We ran PET-OMAD-S (machine-learned potential) on Li4AsI (space group #139) and found that its lowest optical phonon at the zone centre (negative if imaginary) is -59.30 cm⁻¹. When tetragonal barium titanate (space group #99) (uniaxial [001] strain of +2.4%) is calculated with PBE, the lowest optical phonon at the zone centre (negative if imaginary) is -85.23 cm⁻¹. When BaSrSn2S6 (space group Imm2) is calculated with MACE-MPA-0 (machine-learned potential), the lowest optical phonon at the zone centre (negative if imaginary) is -69.14 cm⁻¹. We ran PBEsol on CdMg2Bi2 (space group P-3m1) and found that its lowest optical phonon at the zone centre (negative if imaginary) is 47.80 cm⁻¹. When ordered Sn0.5Ge0.5O2 (space group #65) ((001) plane strained biaxially by +1%) is calculated with rigid-ion Morse (force field), the lowest optical phonon at the zone centre (negative if imaginary) is 168.2 cm⁻¹. We ran PET-OMAD-S (machine-learned potential) on SrHfAu8Sb4 (space group C2/m) and found that its lowest optical phonon at the zone centre (negative if imaginary) is 25.56 cm⁻¹. We ran PET-OMat-S (machine-learned potential) on Ru3Ge2 (space group #187) and found that its lowest optical phonon at the zone centre (negative if imaginary) is -104.7 cm⁻¹. When ordered TiW0.5Mo0.5Al6 (space group #123) is calculated with PET-OMat-S (machine-learned potential), the lowest optical phonon at the zone centre (negative if imaginary) is 72.27 cm⁻¹. When Pb3HfTi2O9 (space group Cm) is calculated with LDA, the lowest optical phonon at the zone centre (negative if imaginary) is 33.92 cm⁻¹. When ordered Sc0.5Al0.5N (space group #156) is calculated with LDA, the lowest optical phonon at the zone centre (negative if imaginary) is 215.2 cm⁻¹. When ScYN2 (space group #123) is calculated with PET-OMat-S (machine-learned potential), the lowest optical phonon at the zone centre (negative if imaginary) is -116.4 cm⁻¹. We ran PET-OMAD-S+D3(BJ) (machine-learned potential) on Li2AsBiO6 (space group #146) and found that its lowest optical phonon at the zone centre (negative if imaginary) is 118.8 cm⁻¹.